Task: estimate the r2SCAN meta-GGA result for La6AgZn3 [P2_1/m, monoclinic].
Answer: La 5d partial density of states at the Fermi level per eV per La atom 1.18, La 4f partial density of states at the Fermi level per eV per La atom 0.13, Ag 4d partial density of states at the Fermi level per eV per Ag atom 0.10 and Zn 3d partial density of states at the Fermi level per eV per Zn atom 0.016

Task: estimate the r2SCAN meta-GGA result for La2Fe2C2N [C2/m, monoclinic].
Answer: La 5d partial density of states at the Fermi level per eV per La atom 0.22, La 4f partial density of states at the Fermi level per eV per La atom 0.061, Fe 3d partial density of states at the Fermi level per eV per Fe atom 0.40, C 2p partial density of states at the Fermi level per eV per C atom 0.14 and N 2p partial density of states at the Fermi level per eV per N atom 0.076

Task: estimate the r2SCAN meta-GGA result for AgAu5 [P4/mmm, tetragonal].
Answer: Ag 4d partial density of states at the Fermi level per eV per Ag atom 0.043 and Au 5d partial density of states at the Fermi level per eV per Au atom 0.083

Task: estimate the r2SCAN meta-GGA result for PtRh5Te8 [F-43m].
Answer: Pt 5d partial density of states at the Fermi level per eV per Pt atom 0.37, Rh 4d partial density of states at the Fermi level per eV per Rh atom 0.58, Te 5s partial density of states at the Fermi level per eV per Te atom 0.025 and Te 5p partial density of states at the Fermi level per eV per Te atom 0.39

Q: What does r2SCAN meta-GGA give for PdAuSn4 [P4/mmm]?
A: The Pd 4d partial density of states at the Fermi level per eV per Pd atom is 0.22, the Au 5d partial density of states at the Fermi level per eV per Au atom is 0.11, the Sn 5s partial density of states at the Fermi level per eV per Sn atom is 0.12 and the Sn 5p partial density of states at the Fermi level per eV per Sn atom is 0.35.

Task: estimate the r2SCAN meta-GGA result for AcHg2Al2 [P4/nmm, tetragonal].
Answer: Ac 6d partial density of states at the Fermi level per eV per Ac atom 0.51, Ac 5f partial density of states at the Fermi level per eV per Ac atom 0.11, Hg 5d partial density of states at the Fermi level per eV per Hg atom 0.026 and Al 3p partial density of states at the Fermi level per eV per Al atom 0.29

Task: estimate the r2SCAN meta-GGA result for BaScPd2 [P4/mmm, tetragonal].
Answer: Ba 5d partial density of states at the Fermi level per eV per Ba atom 0.53, Sc 3d partial density of states at the Fermi level per eV per Sc atom 0.65 and Pd 4d partial density of states at the Fermi level per eV per Pd atom 0.098

Q: What does r2SCAN meta-GGA give for SrCa2Pd7Pt2 [R-3m]?
A: The Sr 4d partial density of states at the Fermi level per eV per Sr atom is 0.21, the Ca 3d partial density of states at the Fermi level per eV per Ca atom is 0.12, the Pd 4d partial density of states at the Fermi level per eV per Pd atom is 0.88 and the Pt 5d partial density of states at the Fermi level per eV per Pt atom is 1.23.